Computed values

formula; symmetry; functional; result
RbNa2VCl6; R3; r2SCAN+U+rVV10; site moments (V) 1.77 μB
Fe₃MnSi₈; P4/mmm, tetragonal; r²SCAN; site moments (Mn) 0.72 μB
Cr₂P₃TeO₁₂; Cc, monoclinic; r2SCAN+U; site moments (Te) 0.19 μB
ReRbF₆; R-3m, rhombohedral; r²SCAN; "site moments (Re) 0.91 μB; site moments (F) 0.06 μB"
NpY₂O₆; Immm, orthorhombic; r²SCAN; site moments (Np) 1.07 μB
PuAc₃Rb₄Te₈; R-3m, rhombohedral; r2SCAN+rVV10; site moments (Pu) 5.00 μB
ZnPdNbTi; P4mm, tetragonal; r²SCAN; site moments (Ti) 0.46 μB
YRhNpO6; P-31c; r²SCAN; "site moments (Np) 1.07 μB; site moments (O) -0.05 μB"
ZrNbNi2Ge4; P4mm; r²SCAN; "site moments (Zr) 0.13 μB; site moments (Nb) 0.09 μB; site moments (Ni) 0.51 μB"
TlPbCo2Cl8; R-3; r2SCAN+U+rVV10; "site moments (Pb) 0.06 μB; site moments (Co) 2.60 μB"
C₁₂H₂₀CoN₆O₈S₂; C2/m, monoclinic; r2SCAN+rVV10; site moments (Co) 2.60 μB
Ni₃Sr; Pmmn, orthorhombic; r²SCAN; site moments (Sr) -0.03 μB
SrScSn; Pnma; r²SCAN; "site moments (Sr) 0.07 μB; site moments (Sc) 0.54 μB; site moments (Sn) -0.05 μB"
K3AgZn2F9; P-3m1; r²SCAN; "site moments (Ag) 0.52 μB; site moments (Zn) 0.04 μB"
GdCsP₄O₁₂; P2₁/c, monoclinic; r²SCAN; site moments (Gd) 6.88 μB
MnSnSbO6; C2/c; r2SCAN+U; site moments (Mn) 3.48 μB
Ni4Rh5; I4/mmm; r²SCAN; site moments (Ni) 0.96 μB
AlCaF₆; Fm-3m, cubic; r²SCAN; site moments (F) 0.16 μB
C15 Co₂Ti; -; r²SCAN; "site moments (Ti) -0.65 μB; site moments (Co) 1.54 μB"
PaSrK₂Te₄; P2/m, monoclinic; r2SCAN+rVV10; site moments (Pa) 0.98 μB
V₃Hg₂Br₈; C2/m, monoclinic; r2SCAN+U+rVV10; site moments (Hg) -0.03 μB
Cs2Ba2NpO6; C2/m; r2SCAN+U; site moments (Np) 1.08 μB
EuSr₂I₆; C2/m, monoclinic; r2SCAN+rVV10; site moments (Eu) 6.93 μB
Rb3Ag2VBr9; P-3m1; r2SCAN+U+rVV10; "site moments (Ag) 0.16 μB; site moments (V) 1.90 μB"